Computed values

According to the study of doping limits (r²SCAN, against HSE06's band edges), Cs2Pd3Se4 [Fmmm] has a p-type doping limit above the VBM of -0.86 eV and an n-type doping limit below the conduction band minimum of -0.28 eV. According to the study of doping limits (r²SCAN+rVV10, against HSE06's band edges), SiSe2 [C2/c] has a p-type doping limit above the VBM of -0.93 eV and an n-type doping limit below the conduction band minimum of -0.56 eV. At the the study of doping limits (r²SCAN+rVV10, against HSE06's band edges) level, Cs2YBiS4 [P2/c] shows a p-type doping limit above the VBM of 0.14 eV, an n-type doping limit below the conduction band minimum of 1.07 eV and a max(n-type doping limit below CBM, p-type doping limit above VBM) of 1.07 eV. According to the study of doping limits (r²SCAN, against HSE06's band edges), K15Sc7Ir8O30 [C2/m] has a p-type doping limit above the VBM of -1.26 eV. According to the study of doping limits (r²SCAN, against HSE06's band edges), Sc2Al2C3 [R-3m] has a p-type doping limit above the VBM of 0.20 eV and an n-type doping limit below the conduction band minimum of -1.07 eV. At the the study of doping limits (r²SCAN, against HSE06's band edges) level, ordered K1.5Na1.5Be2ZnP3 [C2/m] shows a p-type doping limit above the VBM of -0.33 eV, an n-type doping limit below the conduction band minimum of -0.14 eV and a max(n-type doping limit below CBM, p-type doping limit above VBM) of -0.14 eV. According to the study of doping limits (r²SCAN+rVV10, against HSE06's band edges), ordered Sn0.1Si0.9 [I-4m2] has a p-type doping limit above the VBM of -1.37 eV. According to the study of doping limits (r²SCAN+rVV10, against HSE06's band edges), NiAs-type MgSe has a p-type doping limit above the VBM of -0.25 eV and an n-type doping limit below the conduction band minimum of 0.40 eV. At the the study of doping limits (r²SCAN, against HSE06's band edges) level, RbLuO2 [R-3m] shows a p-type doping limit above the VBM of 0.23 eV and an n-type doping limit below the conduction band minimum of 1.47 eV. According to the study of doping limits (r²SCAN+rVV10, against HSE06's band edges), kyawthuite (BiSbO4) [C2/c] has a p-type doping limit above the VBM of 1.06 eV and an n-type doping limit below the conduction band minimum of 0.12 eV. At the the study of doping limits (r²SCAN, against HSE06's band edges) level, KGaSe2 [C2/c] shows a p-type doping limit above the VBM of 0.09 eV, an n-type doping limit below the conduction band minimum of 0.38 eV and a max(n-type doping limit below CBM, p-type doping limit above VBM) of 0.38 eV. At the the study of doping limits (r²SCAN, against HSE06's band edges) level, SiB12C2 [Cm] shows a p-type doping limit above the VBM of -0.39 eV and an n-type doping limit below the conduction band minimum of 1.95 eV.